First-principles data

Crystal & System & Theory & Backward pull on the Cl atom 10.18 fs into the trajectory [eV/Å] & Backward pull on the Cl atom 22.56 fs into the trajectory [eV/Å] & Backward pull on the Cl atom 37.96 fs into the trajectory [eV/Å] & Backward pull on the Cl atom 55.56 fs into the trajectory [eV/Å] & Backward pull on the Cl atom 79.76 fs into the trajectory [eV/Å] \\
\hline
H-terminated Si(100)-(2×1) (initially one H per dimer atom) with 3.4 H atoms per nm² replaced by Cl & recoil ejection of Cl from the surface, one trajectory with 5.028 eV imparted along the outward normal to the topmost atom, Cl, held to the surface by 1 Cl-Si bond, 1.18 nm² surface cell at 0 K & r2SCAN molecular dynamics & 2.63 & 2.33 & 1.81 & 1.06 & 0.42 \\